Simulation summary

| formula | system | method | remark | result |
|---|---|---|---|---|
| wurtzite AlN with Mg on 16.7% of the cation sites and Ti on 16.7% of the cation sites | (0001) film at +2% biaxial strain, one quasi-random Al32Mg8Ti8N48 cell, uniform polarization reversal through the layered hexagonal structure | DFT-r2SCAN | not checked against measurements | transition-state energy for polarization switching, relative to the initial polar state 134.0 meV per formula unit; E_reversed − E_initial (dopants fixed in place) -1.4 meV per formula unit; ferroelectric polarization P_s along c, half of the total reversal 2P_s 113.2 μC/cm2 |
| Pca2_1 Hf0.5Zr0.5O2:Sr with 3.12% Sr on the cation sublattice and 1.56% compensating plus 1.56% uncompensated V_O on the O sublattice | zero external stress, single Zr16Hf15SrO62 SQS cell, concerted ferroelectric switching via tetragonal geometry | DFT-r2SCAN | not checked against measurements | transition-state energy for polarization switching, relative to the initial polar state 53.9 meV per formula unit; E_reversed − E_initial (dopants fixed in place) 30.0 meV per formula unit; ferroelectric polarization P_s along c, half of the total reversal 2P_s 46.3 μC/cm2 |
| Pca2₁ ZrO2 with 6.25% Er on cation sites, compensated by vacancies on 1.56% of O sites | ε = -2% (biaxial), (111) film, Zr30Er2O63 SQS supercell, uniform P reversal, spacer and polar layers trading places | r²SCAN+rVV10 | not checked against measurements | transition-state energy for polarization switching, relative to the initial polar state 32.3 meV per formula unit; E_reversed − E_initial (dopants fixed in place) 17.7 meV per formula unit; ferroelectric polarization P_s along c, half of the total reversal 2P_s 52.5 μC/cm2; out-of-plane spontaneous polarisation 31.3 μC/cm2 |
| polar orthorhombic (Pca21) HfO2 with Sn on 6.25% of the cation sites | (001) film at +2% biaxial strain, one quasi-random Hf30Sn2O64 cell, lowest unconstrained path found for polarization reversal in 32 formula units | DFT (LDA) | not checked against measurements; the path passes a structure below both polar states; its saddle is one of uniform reversal | transition-state energy for polarization switching, relative to the initial polar state 16.7 meV per formula unit |
| polar orthorhombic (Pca21) Hf0.25Zr0.75O2 with Y on 12.5% of the cation sites and compensating vacancies on 3.12% of the O sites | stress-free, one quasi-random Zr21Hf7Y4O62 cell, uniform polarization reversal with the polar and spacer layers swapping roles | DFT-PBEsol | not checked against measurements; a more distorted form of the stress-free polar phase is lower | transition-state energy for polarization switching, relative to the initial polar state 29.5 meV per formula unit; E_reversed − E_initial (dopants fixed in place) 24.3 meV per formula unit; ferroelectric polarization P_s along c, half of the total reversal 2P_s 41.4 μC/cm2 |
| Ca and Ti co-doped wurtzite AlN (16.7% and 16.7% of cation sites, respectively) | (0001) film, +3% biaxial strain, one Al32Ca8Ti8N48 SQS, lowest-barrier unconstrained switching path found, 48 f.u. | r²SCAN+rVV10 | not checked against measurements | transition-state energy for polarization switching, relative to the initial polar state 38.4 meV per formula unit |
| Pca2₁ HfO2 with 6.25% Sc on cation sites, compensated by vacancies on 1.56% of O sites | film orientation (111), biaxial strain +2%, one Hf30Sc2O63 SQS, switching path: uniform, via tetragonal | DFT-PBEsol | not checked against measurements | transition-state energy for polarization switching, relative to the initial polar state 50.5 meV per formula unit; E_reversed − E_initial (dopants fixed in place) 7.7 meV per formula unit; ferroelectric polarization P_s along c, half of the total reversal 2P_s 45.8 μC/cm2 |
| Pca2₁ Hf0.5Zr0.5O2 with 3.12% Ba on cation sites, compensated by vacancies on 1.56% of O sites | (001) film, 0% biaxial strain, one Zr16Hf15BaO63 SQS, lowest-barrier unconstrained switching path found, 32 f.u. | DFT-PBEsol | not checked against measurements; the path passes a structure below both polar states | transition-state energy for polarization switching, relative to the initial polar state 22.4 meV per formula unit |